DFT results

dissociation of adsorbed CH$_{3}$CH$_{2}$I to adsorbed C$_{2}$H$_{5}$ and I on Ru(0001) with 2.5 preadsorbed acetylacetonate ligands per nm², 1.59 nm² cell, acac: acetylacetonate by optB88-vdW//rev-vdW-DF2 (remark: the same calculation in rev-vdW-DF2 missed its lab check on clean surfaces' barriers) → transition-state energy relative to the adsorbed reactant 0.41 eV, reverse E$_{a}$ relative to isolated adsorbed products 1.48 eV
CH$_{2}$CCH* → CHCCH* + H* on Ir(100) by r2SCAN+rVV10//rev-vdW-DF2 (remark: the same calculation in rev-vdW-DF2 missed its lab check) → transition-state energy relative to the adsorbed reactant 1.21 eV
the reaction Al(CH3)2Cl* → Al(CH3)2* + Cl* on Al/Rh-terminated RhAl(110) precovered with 15.8 Al per nm², 1.01 nm² cell by RPBE//rev-vdW-DF2 (remark: the surface itself rearranges) → transition-state energy relative to the adsorbed reactant 0.21 eV, apparent activation barrier, referenced to the gas-phase reactant -0.27 eV, difference in gas-referenced transition-state energy between the covered and clean surfaces (covered − clean) 0.14 eV
Ni(CH$_{2}$CHCH$_{2}$)$_{2}$* dissociation to Ni(CH$_{2}$CHCH$_{2}$)(CH$_{2}$CCH$_{2}$)* + H* on the (111) face of Si-terminated NiSi$_{2}$ carrying 5.2 CH$_{2}$CHCH$_{2}$ per nm², A = 1.15 nm² by optB88-vdW//rev-vdW-DF2 (remark: the same calculation in rev-vdW-DF2 missed its lab check on clean surfaces' barriers; the surface itself rearranges; it may split as it lands; the layer has a lower arrangement that the search missed; the search may have missed a lower arrangement of the layer) → transition-state energy relative to the adsorbed reactant 2.72 eV
the reaction AlH(CH3)2* → Al(CH3)2* + H* on Al/Co-terminated CoAl(110) precovered with 6.6 CH3 per nm², 0.91 nm² cell by r2SCAN+rVV10//rev-vdW-DF2 (remark: the same calculation in rev-vdW-DF2 missed its lab check on clean surfaces' barriers; the layer rearranges into a higher form than its reference, and a lower one may exist; the slab's lower magnetic state isn't used) → transition-state energy relative to the adsorbed reactant 0.26 eV
CH$_{2}$CCHCCH* → CH$_{2}$CCHCC* + H* on the Al-terminated NiAl(100) surface by rev-vdW-DF2 (remark: this method missed its lab check) → transition-state energy relative to the adsorbed reactant 1.34 eV, apparent activation barrier, referenced to the gas-phase reactant -3.21 eV
SiCl$_{4}$* → SiCl$_{3}$* + Cl* on the Si-terminated tetragonal MoSi$_{2}$(112) surface with 4.0 N(CH$_{3}$)$_{2}$/nm² preadsorbed, A = 1.24 nm² by RPBE//rev-vdW-DF2 (remark: the barrier may be too low, as DFT didn't follow the whole path; the reactant is unbound in this method, so this means little) → transition-state energy relative to the adsorbed reactant 1.15 eV
dissociation step *RuO$_{3}$(OH) → *RuO$_{3}$ + *OH on the (110) facet of RuAl terminated by both Al and Ru by r2SCAN+rVV10//rev-vdW-DF2 (remark: the same calculation in rev-vdW-DF2 missed its lab check; the slab's lower magnetic state isn't used; further bonds break past the saddle) → transition-state energy relative to the adsorbed reactant 0.12 eV